DFT results

When tetragonal NaAuSe (P4/nmm) is calculated with DFT (PBEsol), the density is 7.902 g/cm³, the mean distance to the nearest neighbour is 2.857 Å, the lattice constant a is 4.155 Å, the lattice constant c is 7.277 Å and the mean distance from the Au site to its 4 nearest neighbours is 2.791 Å.

We ran DFT (PBE) on monoclinic GeZr2O6 (C2) and found that its density is 3.034 g/cm³, its mean distance to the nearest neighbour is 1.850 Å, its lattice constant a is 9.872 Å, its lattice constant b is 6.100 Å, its lattice constant c is 6.390 Å and its β of the conventional cell is 92.80 °.

When tetragonal YPt2SnP (P4/nmm) is calculated with DFT (PBEsol), the density is 10.90 g/cm³, the mean distance to the nearest neighbour is 2.631 Å, the lattice constant a is 4.395 Å, the lattice constant c is 9.916 Å and the mean distance from the Sn site to its 5 nearest neighbours is 2.625 Å.

We ran DFT (PBE) on hexagonal Zr6BiSb (P-6m2) and found that its density is 8.046 g/cm³, its mean distance to the nearest neighbour is 3.134 Å, its lattice constant a is 6.325 Å, its lattice constant c is 5.231 Å and its mean distance from the Zr site to its 12 nearest neighbours is 3.174 Å.

We ran DFT (PBEsol) on YInGa2O6 (R3) and found that its density is 6.321 g/cm³, its mean distance to the nearest neighbour is 2.001 Å, its lattice constant a is 5.286 Å, its lattice constant c is 14.30 Å and its mean distance from the Y site to its 6 nearest neighbours is 2.268 Å.

When triclinic ordered Sn0.125Ge0.125Si0.75 (P1) (P1 chemical order, 67% hetero-pairs) is calculated with DFT (PBE), the density is 3.321 g/cm³, the mean distance to the nearest neighbour is 2.402 Å, the lattice constant a is 7.995 Å, the lattice constant b is 8.916 Å and the lattice constant c is 8.927 Å.

When monoclinic Bi4PO4Br (C2/m) is calculated with DFT (PBE), the density is 8.419 g/cm³, the mean distance to the nearest neighbour is 2.424 Å, the lattice constant a is 12.76 Å, the lattice constant b is 3.898 Å, the lattice constant c is 8.223 Å and the β of the conventional cell is 102.9 °.

When hexagonal CeGa2 (P6/mmm) is calculated with DFT (PBEsol), the density is 7.314 g/cm³, the mean distance to the nearest neighbour is 2.688 Å and the mean distance from the Ce site to its 12 nearest neighbours is 3.189 Å.

When CdSr3F8 (C2/m) is calculated with DFT (PBEsol), the density is 4.790 g/cm³, the mean distance to the nearest neighbour is 2.412 Å, the lattice constant a is 13.29 Å, the lattice constant b is 4.020 Å, the lattice constant c is 6.947 Å and the β of the conventional cell is 99.86 °.

We ran DFT-LDA on orthorhombic La2ScMo (Pmm2) and found that its density is 7.574 g/cm³, its mean distance to the nearest neighbour is 2.927 Å, its lattice constant a is 3.017 Å, its lattice constant b is 5.133 Å, its lattice constant c is 5.928 Å and its mean distance from the Mo site to its 12 nearest neighbours is 3.189 Å.

When PtHg2 (Fm-3m) is calculated with DFT (PBE), the density is 14.22 g/cm³, the mean distance to the nearest neighbour is 2.828 Å, the lattice constant a is 6.531 Å and the mean distance from the Hg site to its 4 nearest neighbours is 2.828 Å. Experiment gives PtHg2 (PtHg2 type, tetragonal, P4/mmm) a density of 15.6 g/cm³ (calculated from lattice parameters).

When Zr4Si3Ge (P2/m) is calculated with DFT (PBE), the density is 5.822 g/cm³, the mean distance to the nearest neighbour is 2.732 Å, the lattice constant a is 5.009 Å, the lattice constant b is 3.965 Å, the lattice constant c is 7.568 Å and the β of the conventional cell is 98.06 °.

When rhombohedral ordered HgS0.5Se0.5 (R-3m) is calculated with DFT (PBE), the density is 9.232 g/cm³, the mean distance to the nearest neighbour is 2.827 Å, the lattice constant a is 4.019 Å, the lattice constant c is 19.76 Å and the mean distance from the Hg site to its 6 nearest neighbours is 2.846 Å.

When rhombohedral NbCu (R-3m) is calculated with DFT (PBE), the density is 8.370 g/cm³, the mean distance to the nearest neighbour is 2.759 Å, the lattice constant a is 2.759 Å, the lattice constant c is 14.12 Å and the mean distance from the Nb site to its 12 nearest neighbours is 2.801 Å.

When tetragonal MnO (manganese(II) oxide) (P42/mmc) is calculated with DFT (PBEsol) (remark: not the ground state), the density is 5.425 g/cm³, the mean distance to the nearest neighbour is 1.933 Å, the lattice constant a is 2.943 Å, the lattice constant c is 5.014 Å and the mean distance from the Mn site to its 4 nearest neighbours is 1.933 Å. Experimentally, MnO (rock salt, Fm-3m) has a density of 5.365 g/cm³ (298 K, X-ray).

We ran DFT (PBEsol) on Mg3S2Se (P-6m2) and found that its density is 3.218 g/cm³, its mean distance to the nearest neighbour is 2.624 Å, its lattice constant a is 3.693 Å, its lattice constant c is 9.438 Å and its mean distance from the Mg site to its 6 nearest neighbours is 2.650 Å.

We ran DFT (PBEsol) on rock-salt MgS (Fm-3m) and found that its density is 2.697 g/cm³, its mean distance to the nearest neighbour is 2.589 Å, its lattice constant a is 5.178 Å and its mean distance from the Mg site to its 6 nearest neighbours is 2.589 Å. In the lab, MgS (Fm-3m) shows a density of 2.68 g/cm³ (pycnometry) and a = 5.19 Å (cF8).

We ran DFT (PBEsol) on orthorhombic LiGaTaP3 (Ama2) and found that its density is 6.098 g/cm³, its mean distance to the nearest neighbour is 2.434 Å, its lattice constant a is 4.857 Å, its lattice constant b is 5.028 Å, its lattice constant c is 15.63 Å and its mean distance from the Ga site to its 5 nearest neighbours is 2.526 Å.

We ran DFT (PBEsol) on monoclinic SiZr2TiO8 (C2/m) and found that its density is 4.925 g/cm³, its mean distance to the nearest neighbour is 1.884 Å, its lattice constant a is 9.201 Å, its lattice constant b is 6.100 Å, its lattice constant c is 4.643 Å and its β of the conventional cell is 90.71 °.

When Li2CdSnSe4 (I-42m) is calculated with DFT (PBEsol), the density is 4.549 g/cm³, the mean distance to the nearest neighbour is 2.530 Å, the lattice constant a is 5.894 Å, the lattice constant c is 11.79 Å and the mean distance from the Li site to its 4 nearest neighbours is 2.507 Å. Measurements on Li2CdSnSe4 (orthorhombic) find a density of 4.511 g/cm³ (calculated from X-ray cell).

We ran DFT (PBE) on ScSn3Ge4 (Pm-3m) and found that its density is 6.022 g/cm³, its mean distance to the nearest neighbour is 2.878 Å, its lattice constant a is 5.756 Å and its mean distance from the Ge site to its 6 nearest neighbours is 2.878 Å.

We ran DFT (PBE) on orthorhombic ordered Mg0.75Hg0.25S0.5Se0.5 (Pmm2) and found that its density is 3.986 g/cm³, its mean distance to the nearest neighbour is 2.523 Å, its lattice constant a is 4.190 Å, its lattice constant b is 8.367 Å, its lattice constant c is 5.889 Å and its mean distance from the Mg site to its 4 nearest neighbours is 2.532 Å.

When rhombohedral NbSiC2 (R3m) is calculated with DFT (PBE), the density is 4.856 g/cm³, the mean distance to the nearest neighbour is 1.966 Å, the lattice constant a is 3.207 Å, the lattice constant c is 16.70 Å and the mean distance from the Nb site to its 4 nearest neighbours is 2.088 Å.

When W2CSi (R-3m) is calculated with DFT (r2SCAN), the density is 13.44 g/cm³, the mean distance to the nearest neighbour is 2.280 Å, the lattice constant a is 2.902 Å, the lattice constant c is 20.72 Å and the mean distance from the W site to its 3 nearest neighbours is 2.138 Å.